Simulation summary

Compound & Space group & Case & Method & Remark & Result \\
\hline
reaction CH$_{3}$CCC(CH$_{3}$)O* → CH$_{3}$C(O)CCCH$_{2}$* + H* on Ru/Si-terminated CsCl-type RuSi(110) & - & - & harmonic transition-state theory on optB88-vdW//rev-vdW-DF2 & the same calculation in rev-vdW-DF2 missed its lab check on barriers & log10 of the forward rate constant in s⁻¹ at 200 °C 4.2; log10 of the forward rate constant in s⁻¹ at 300 °C 5.7; log10 of the forward rate constant in s⁻¹ at 400 °C 6.8; log10(k$_{rev}$/s⁻¹) at 300 °C, per site at unit coverages 9.1; reactive sticking coefficient at 300 °C (log10) 0.0 \\
B–N bond scission in aqueous B(OH)$_{2}$-NHSiH$_{3}$, a molecular model of SiBN, by H2O with the aid of H$_{3}$PO$_{4}$ & - & 3 further explicit waters, etchant at 1 mol/L, associative path & LC-ωPBE-D3(BJ)/SMD//B3LYP-D4 & this method missed its lab check & free energy of the pre-reaction complex with respect to the isolated reactants at 25 °C 22.1 kJ mol⁻¹; G$_{rel}$ of the 1st TS (forming B–O bond, 25 °C, zero at separated reactants) 61.3 kJ mol⁻¹; ΔG of the first intermediate (adduct) vs. separated reactants at 25 °C 19.5 kJ mol⁻¹; free energy of intermediate 2 (an adduct) with respect to the isolated reactants at 25 °C 9.8 kJ mol⁻¹; Gibbs energy ΔG of the B–N bond-breaking transition state TS3 at 25 °C referenced to infinitely separated reactants 28.5 kJ mol⁻¹; free energy of the product complex with respect to the isolated reactants at 25 °C -22.3 kJ mol⁻¹ \\
monoclinic ordered Hf$_{0.5}$Zr$_{0.5}$O$_{2}$ & #7 & N$_\text{O}$ center, polar orthorhombic phase, Hf and Zr in alternate (001) planes, charge +2, spin 1/2, on the O site with 2 Hf and 1 Zr at a mean 2.11 Å, about C1 symmetry, nucleus: Hf with 7 O at 2.07 to 2.28 Å, 3.1 Å from the atom with the most spin & DD-PBE0 on HSE06 geometries & - & spin density integrated over the atom's Voronoi cell 0.008 electrons \\
RuAl & Pm-3m & free-standing 1.56 nm diameter [111] nanowire, 74 atoms per repeat, as Al37Ru37 & PBEsol on rescaled r2SCAN geometries & functionals differ widely on its moments & maximum atomic magnetic moment 0.00 Bohr magnetons \\
loss of one H from SiHOC(CF$_{3}$)(CHC(CF$_{3}$)(O))* to form SiOC(CF$_{3}$)(CHC(CF$_{3}$)(O))* and H* on rhodium (111) & - & - & optB88-vdW//rev-vdW-DF2 & the same calculation in rev-vdW-DF2 missed its lab check & activation energy (E$_{a}$) relative to the adsorbed reactant state 0.23 eV \\
the gas-phase reaction Ta(CH3O)5 → TaO(CH3O)4 + CH3 & - & - & a collision-limit estimate on ωB97M-V//PBE0-D3(BJ) with Lindemann falloff & not checked against measurements & log10(k$_{max}$ / s⁻¹) at 300 °C in 100 Pa N$_{2}$, with k$_{max}$ an upper bound on the rate constant -14.9 \\
cubic indium monophosphide & #216 & Shockley partial of 90° character, Burgers vector 1/6⟨112⟩, line along ⟨110⟩, glide plane (111), core structure: glide set, with the single-period reconstruction, dipole array with cores 20 Å apart & DFT-r2SCAN & not checked against measurements & most acute bond angle at the indium core 97 deg; largest bond angle in the In core 138 deg; min. ΔV$_{Voronoi}$/V$_{bulk}$, In core -4.5 %; max. ΔV/V$_{bulk}$ of the atomic Voronoi cells at the In core 7.0 % \\
one excess Co atom in hydrogenated a-SiN at 20 at.% H & - & mean over cells' lowest sites & r2SCAN+rVV10 on r2SCAN geometries & not checked against measurements; the glass is a bond-switching model & (+/0) level relative to the valence band maximum 2.02 eV; (0/-) level relative to the valence band maximum 2.14 eV \\